Computed values

C16H19NO2S (P-1); r2SCAN+rVV10; electron effective mass for density of states calculations: 9.7 mₑ; effective density of states in the conduction band at 300 K: 7.6e+20 cm^-3; energy offset of the second conduction band from the first: 0.03 eV; effective mass of a hole (m*_h): 12 mₑ; density-of-states mass m_d* for holes: 10 mₑ; N_V (300 K): 8.1e+20 cm^-3
GaAgNaCl5 (No. 15); r2SCAN+rVV10; electron effective mass for density of states calculations: 0.49 mₑ; effective density of states in the conduction band at 300 K: 8.6e+18 cm^-3; energy offset of the second conduction band from the first: 0.76 eV; effective mass of a hole (m*_h): 12 mₑ; density-of-states mass m_d* for holes: 16 mₑ; N_V (300 K): 1.6e+21 cm^-3
K2RbOF (No. 11); r2SCAN; electron effective mass for density of states calculations: 0.56 mₑ; effective density of states in the conduction band at 300 K: 1.1e+19 cm^-3; energy offset of the second conduction band from the first: 2.39 eV; effective mass of a hole (m*_h): 8.0 mₑ; density-of-states mass m_d* for holes: 10 mₑ; N_V (300 K): 8e+20 cm^-3
LuAlO3 (LuAP) (No. 63); r2SCAN; electron effective mass for density of states calculations: 0.40 mₑ; effective density of states in the conduction band at 300 K: 6.3e+18 cm^-3; energy offset of the second conduction band from the first: 1.36 eV; effective mass of a hole (m*_h): 1.3 mₑ; density-of-states mass m_d* for holes: 1.3 mₑ; N_V (300 K): 3.6e+19 cm^-3
VSnO4 (No. 65); r2SCAN+U; electron effective mass for density of states calculations: 6.2 mₑ; effective density of states in the conduction band at 300 K: 3.9e+20 cm^-3; gap to the next-higher conduction band in the same spin channel: 0.50 eV; energy of the opposite-spin conduction band minimum above the CBM: 0.82 eV; effective mass of a hole (m*_h): 2.3 mₑ; density-of-states mass m_d* for holes: 3.0 mₑ
PbCd2Sb2 (No. 164); r2SCAN+rVV10; electron effective mass for density of states calculations: 0.42 mₑ; effective density of states in the conduction band at 300 K: 6.8e+18 cm^-3; energy offset of the second conduction band from the first: 1.04 eV; effective mass of a hole (m*_h): 0.25 mₑ; density-of-states mass m_d* for holes: 2.1 mₑ; N_V (300 K): 7.9e+19 cm^-3
InLaBa3Se6 (No. 167); r2SCAN+rVV10; electron effective mass for density of states calculations: 0.36 mₑ; effective density of states in the conduction band at 300 K: 5.4e+18 cm^-3; energy offset of the second conduction band from the first: 0.59 eV; effective mass of a hole (m*_h): 1.7 mₑ; density-of-states mass m_d* for holes: 4.1 mₑ; N_V (300 K): 2.1e+20 cm^-3
Nb3UO10 (No. 70); r2SCAN+U; electron effective mass for density of states calculations: 1.7 mₑ; effective density of states in the conduction band at 300 K: 5.7e+19 cm^-3; gap to the next-higher conduction band in the same spin channel: 0.18 eV; energy of the opposite-spin conduction band minimum above the CBM: 0.01 eV; density-of-states mass m_d* for holes: 17 mₑ; N_V (300 K): 1.8e+21 cm^-3